Calculated properties

r2SCAN+rVV10 gives a (0 2 1)-oriented surface of Cu$_2$ZnGeTeS$_3$ [Cm, monoclinic] (remark: may be polar) a surface energy γ of 0.60 J/m^2.

r2SCAN+rVV10 predicts that the (010) surface of CaY2Ge4O12 [Cmme] (remark: perhaps lowered by a distortion) has a surface energy γ of 1.33 J/m^2.

r2SCAN+rVV10 gives the (102) surface of Ga2SbP [I-42d] a surface energy γ of 0.82 J/m^2.

DFT (r2SCAN) gives a (1 0 4)-oriented surface of intermetallic Li$_3$YMg$_4$ [P4/mmm, tetragonal] a surface energy γ of 0.79 J/m^2.

DFT (r2SCAN) predicts that a (1 1 0)-oriented surface of MgPo [F-43m, cubic] has a surface energy γ of 0.30 J/m^2.

DFT (r2SCAN) gives a (0 1 3)-oriented surface of indium titanium oxide (In$_2$TiO$_5$) [Pnma, orthorhombic] a surface energy γ of 1.09 J/m^2.

r2SCAN+rVV10 gives the (11-2) surface of In2Ga [C2/m] (remark: perhaps lowered by a distortion) a surface energy γ of 0.53 J/m^2.

DFT (r2SCAN) predicts that a (1 3 1)-oriented surface of intermetallic Ti$_4$AgIn [Cmmm, orthorhombic] has a surface energy γ of 1.74 J/m^2.